Calculated properties

Calculations on a recoil event initiated on the aluminum sublattice of AlN (space group #186) (wurtzite structure, bonded to 4 N, 192-atom cell at 0 K, kicked along [0.91 -0.22 -0.69 -1], 48° from pointing at a bonded neighbour, on a line that passes 0.9 Å from the N atom 4.3 Å ahead) with r2SCAN molecular dynamics (remark: not checked against measurements) yield a displacement threshold energy E<sub>d</sub> for creating a stable defect of any kind of 41.0 eV and an E<sub>d</sub> (Frenkel defect, not necessarily of the primary knock-on atom) of 41.0 eV.
Calculations on a recoil event initiated on the germanium sublattice of Ge (space group #227) (bonded to 4 Ge, 144-atom cell at 0 K, kicked along [0.69 1 -0.38], 54° from pointing at a bonded neighbour, on a line that passes 1.3 Å from the Ge atom 4.5 Å ahead) with r2SCAN molecular dynamics (remark: not checked against measurements; may depend on the cell's size, as an interstitial ended nearer an image of its vacancy) yield a displacement threshold energy E<sub>d</sub> for creating a stable defect of any kind of 26.0 eV and an E<sub>d</sub> (Frenkel defect, not necessarily of the primary knock-on atom) of 26.0 eV.
With r2SCAN molecular dynamics, we obtain for a recoiling N atom in Si3N4 (β-Si3N4 structure, off the threefold axes, bonded to 3 Si, 182-atom cell at 0 K, kicked along [-0.5 1 -0.5 -0.02], 62° from pointing at a bonded neighbour, on a line that passes 0.0 Å from the N atom 4.8 Å ahead) (remark: not checked against measurements) a displacement threshold energy E<sub>d</sub> for creating a stable defect of any kind of 28.4 eV and an E<sub>d</sub> (Frenkel defect, not necessarily of the primary knock-on atom) of 28.4 eV.
Calculations on a recoiling C atom in C (space group Fd-3m) (bonded to 4 C, 184-atom cell at 0 K, kicked along [0.69 1 -0.38], 54° from pointing at a bonded neighbour, on a line that passes 0.8 Å from the C atom 4.3 Å ahead) with r2SCAN molecular dynamics (remark: not checked against measurements) yield a displacement threshold energy E<sub>d</sub> for creating a stable defect of any kind of 44.8 eV and an E<sub>d</sub> (Frenkel defect, not necessarily of the primary knock-on atom) of 44.8 eV.
With RPBE molecular dynamics, we obtain for a recoil event initiated on the silicon sublattice of SiC (space group #186) (4H polytype, on one of the polytype's inequivalent sites, bonded to 4 C, 192-atom cell at 0 K, kicked about 3° off the line of one of its bonds, away from that neighbour, 69° from pointing at a bonded neighbour, 69° from the c axis, on a line that passes 1.6 Å from the C atom 3.2 Å ahead) (remark: not checked against measurements) a displacement threshold energy E<sub>d</sub> for creating a stable defect of any kind of 28.4 eV.
Calculations on a recoil event initiated on the silicon sublattice of Si (space group #227) (bonded to 4 Si, 144-atom cell at 0 K, kicked along [-1 -0.52 -0.09], 43° from pointing at a bonded neighbour, on a line that passes 1.2 Å from the Si atom 3.7 Å ahead) with r2SCAN molecular dynamics (remark: not checked against measurements; may be too low, as the damage wasn't relaxed) yield a displacement threshold energy E<sub>d</sub> for creating a stable defect of any kind of 34.2 eV and an E<sub>d</sub> (Frenkel defect, not necessarily of the primary knock-on atom) of 34.2 eV.